{"formula": "monoclinic Ca3N2 (tricalcium dinitride)", "sg": "C2/m", "xc": "DFT (r2SCAN)", "energy of formation [eV/atom]": -0.86, "experiment": "Ca3N2 (Ia-3): formation enthalpy -455.6 kJ/mol, or -0.9444 eV/atom"}
{"formula": "tetragonal Sc9GaN9", "sg": "P4/mmm", "xc": "DFT (r2SCAN)", "mean surface energy of the equilibrium shape [J/m²]": 0.72, "share of the equilibrium shape on its main form of face [%]": 63, "flatness of the equilibrium shape": 3.51, "elongation of the equilibrium shape": 1, "sphericity of the equilibrium shape": 0.68, "formation energy of a 5 nm particle [eV per atom]": -1.900}